Simulation summary

SiCl3CH3* on the Ni-terminated δ-Ni2Si(100) surface (axes b < a < c) | rev-vdW-DF2 | minimum adsorbate–surface Cl–Ni distance: 2.33 Å | r(C–H) within the adsorbate: 1.10 Å | r(C–Si) within the adsorbate: 1.84 Å | maximum Si-Cl bond length within the adsorbate: 2.09 Å
atomic Cl adsorbed on Ni(111) | rev-vdW-DF2 | minimum adsorbate–surface Cl–Ni distance: 2.27 Å